Calculated properties

- Ge4HfSnO8 in P2/m: r2SCAN enthalpy of formation -1.9 eV per atom
- Ag3IBr2 in P-3m1: SevenNet-0 (machine-learned potential) enthalpy of formation -0.4 eV per atom
- In3P2As in Imm2: PBE enthalpy of formation -0.2 eV per atom
- PtNiGeSi in Pm: PBE enthalpy of formation -0.5 eV per atom
- Ni3AgZn4 in Cmmm: WC (remark: doubtful: it includes the strain energy of another functional's geometry) enthalpy of formation -0.2 eV per atom
- Ba2ScNbO6 in Pmm2: MACE-MPA-0+D3(BJ) (machine-learned potential) enthalpy of formation -3.3 eV per atom
- TeSiO4 in Cmmm: r²SCAN+rVV10 (remark: doubtful: it includes the strain energy of another functional's geometry) enthalpy of formation -1.7 eV per atom
- YScSi2O7 in C2/m, ordered C2 structure with 67% unlike-atom pairs: PBEsol enthalpy of formation -3.3 eV per atom
- NaAg4CrO4 in Pmmn: PBE+U enthalpy of formation -0.8 eV per atom
- MnFe6Co in P4/mmm: PBEsol (remark: doubtful: it includes the strain energy of another functional's geometry) enthalpy of formation 0.0 eV per atom
- YHfCo11 in Imm2: PET-OMat-S (machine-learned potential) enthalpy of formation -0.1 eV per atom
- Sr2InVS6 in Pmm2: PBEsol enthalpy of formation -1.2 eV per atom